Computed values

Compound  System  Theory  Remark  ε(+1/-1) − E_VBM, a-La2O3 [eV]
interstitial H near the interface of amorphous La2O3 on amorphous HfO2  5.3 Å into the amorphous La2O3 from interface 2, bonded to 1 La + 1 O at charge +1, bonded to 3 La at charge -1  HISS  one site in one model; includes a wider rearrangement of the stack; the same calculation in HSE06 missed its lab check  3.41